Computed values

Crystal  Symmetry  Method  Result
Br6InLiZr  P-31c  r²SCAN+rVV10  basal-plane hole effective mass 0.72 m_0; m_h* along c 0.59 m_0
H2I4NdTb  P-6m2  r²SCAN+rVV10  basal-plane hole effective mass 1.4 m_0; m_h* along c 1.5 m_0
AgF6O2SSb  P21/c  r2SCAN  hole eff. mass (b direction) 15 m_0; hole mass 5° off the a-axis 21 m_0; hole effective mass at 5 degrees from the direction perpendicular to the ab plane 39 m_0
LaTe6Y3  P21/m  r²SCAN+rVV10  effective mass of holes at an angle of 6° to [10−1] 0.22 m_0; hole eff. mass (b direction) 0.93 m_0; effective mass of holes at an angle of 8° to [101] 1.0 m_0
Er5C2Br9  P21/c  r²SCAN+rVV10  hole effective mass at 8 degrees from the direction perpendicular to the ab plane 7.5 m_0; hole eff. mass (b direction) 24 m_0; hole mass 8° off the a-axis 27 m_0
C29H35NO6  P1  r²SCAN+rVV10  hole mass 9° off the c-axis 37 m_0
BrCl3Mg2  R-3m  r²SCAN+rVV10  basal-plane hole effective mass 5.5 m_0; m_h* along c 0.73 m_0
C14H10CdN6Zn  Cccm  r²SCAN+rVV10  hole eff. mass (b direction) 5.0 m_0; hole eff. mass (a direction) 6.0 m_0; m_h* along c 6.6 m_0